First-principles data

| Compound | Case | Theory | Remark | C 1s core-electron binding energy (CEBE) from the adsorbate-free substrate's vacuum level on a scale anchored to one measured line [eV] |
|---|---|---|---|---|
| (0001) surface of β-Si3N4 with NH2 and NH coverages of 6.0 and 6.0 nm⁻² | C atom (bonded to O and 2 C) of intact adsorbed hexafluoroacetylacetone (enol), adsorbed at an areal density of 0.67/nm² | r²SCAN ΔSCF on r²SCAN+rVV10 geometries | its lab check passed, but had no case like this; at best metastable, as a reacted form is lower | 290.20 |